{"formula": "Cd2Zn2TeSe3", "sg": "R3m, rhombohedral", "xc": "Stillinger-Weber (force field)", "remark": "doubtful: the cell and its end members may not have kept one structure", "energy of mixing from CdZnTe2 and CdZnSe2 in the R3m structure [meV/atom]": 36.97}